Computed values

| Formula | Symmetry | Functional | Remark | E_form [eV per atom] |
|---|---|---|---|---|
| AgInSnTeSe3 | No. 1 | SCAN | doubtful: it includes the strain energy of another functional's geometry | -0.4 |